crystal; space group; case; functional; remark; result
CrCo3; Pm-3m; (111) surface, 6.0 Å film; DFT (PBEsol); doubtful; "density of states within about 0.2 eV of the Fermi level 1.248 states/eV per atom; spin polarisation near the Fermi level -61.60 %; largest spin moment on one atom 2.094 μB"
Fe3Sn intermetallic; -; (10-10) surface slab, ≈9 Å thick, Sn → Ge substitution at the outermost Sn sites; DFT (PBEsol); -; "density of states within about 0.2 eV of the Fermi level 0.847 states/eV per atom; spin polarisation near the Fermi level -23.16 %; largest spin moment on one atom 2.611 μB"
monoclinic FeTaTe3 (iron tantalum telluride); P21/m, No. 11; -; r2SCAN+D3(BJ); -; "density of states within about 0.2 eV of the Fermi level 0.508 states/eV per atom; spin polarisation near the Fermi level -24.88 %; largest spin moment on one atom 2.581 μB"
AuZnGe; F-43m; (110) surface, 10.7 Å film; DFT (PBEsol); -; density of states within about 0.2 eV of the Fermi level 0.275 states/eV per atom
hexagonal SrIn5 intermetallic; P6/mmm, No. 191; (10-10) surface plane, 9.0 Å slab; HSE06 hybrid DFT; -; density of states within about 0.2 eV of the Fermi level 0.367 states/eV per atom
Ga7Al3; C2/m; (100) surface, 22.2 Å film; HSE06 hybrid DFT; doubtful; density of states within about 0.2 eV of the Fermi level 0.307 states/eV per atom
tetragonal BaMgPtGe2 (barium magnesium platinum germanide); I-4m2, No. 119; (100) surface plane, 8.8 Å slab; DFT (PBEsol); -; density of states within about 0.2 eV of the Fermi level 0.507 states/eV per atom
Hf3Si (hafnium silicide); -; (100) surface slab, ≈11 Å thick, Hf → Mn substitution at the outermost Hf sites; r2SCAN meta-GGA; -; "density of states within about 0.2 eV of the Fermi level 0.678 states/eV per atom; spin polarisation near the Fermi level -5.42 %; largest spin moment on one atom 4.158 μB"